| crystal | space group | case | functional | result |
|---|---|---|---|---|
| ScPdSi (11$\bar{2}$0) | P$\bar{6}$m2 | 8.4 Å film | PBEsol | density of states within about 0.2 eV of the Fermi energy 0.461 states/eV per atom |
| CaIrInGa2Al | Pmma | (001) surface, 14.2 Å film | HSE06 | density of states within about 0.2 eV of the Fermi energy 0.360 states/eV per atom |
| Ca$_{5}$Mg$_{4}$Y (101) | P4/mmm | 15.2 Å film | HSE06 | density of states within about 0.2 eV of the Fermi energy 0.856 states/eV per atom |
| MgAgF$_{4}$ (001) | P2$_{1}$/c | 5.4 Å film | r2SCAN+SOC | density of states within about 0.2 eV of the Fermi energy 0.796 states/eV per atom |
| Sc6Se5S | C2/m | (010) surface, 11.4 Å film | HSE06 | density of states within about 0.2 eV of the Fermi energy 0.172 states/eV per atom |
| V$_{3}$W$_{3}$Mo$_{2}$ (100) | Immm | 7.7 Å film | r2SCAN+rVV10+SOC | density of states within about 0.2 eV of the Fermi energy 0.917 states/eV per atom |
| Ca3Mg4Sc | P4/mmm | - | r2SCAN | density of states within about 0.2 eV of the Fermi energy 0.844 states/eV per atom |
| NbNiSi (001) | Pnma | 10.5 Å film | SG4 | density of states within about 0.2 eV of the Fermi energy 0.804 states/eV per atom |
| Ca$_{2}$Ni$_{2}$GaC (100) | Immm | 4.0 Å film | r2SCAN | density of states within about 0.2 eV of the Fermi energy 1.087 states/eV per atom |
| Co$_{2}$Pd$_{2}$Ni$_{5}$ (100) | C2/m | 10.2 Å film | r2SCAN | density of states within about 0.2 eV of the Fermi energy 0.975 states/eV per atom; degree of spin polarisation around E$_{F}$ -69.25 %; largest local spin magnetic moment μ$_{spin}$ 2.202 Bohr magnetons |
| Pt$_{2}$Ag$_{3}$ (110) | P4$_{2}$/m | 8.9 Å film | r2SCAN | density of states within about 0.2 eV of the Fermi energy 0.547 states/eV per atom |
| CaAuZn$_{3}$ | - | (100)-oriented film, about 8 Å thick, with Cu for the outermost Au | HSE06 | density of states within about 0.2 eV of the Fermi energy 0.393 states/eV per atom |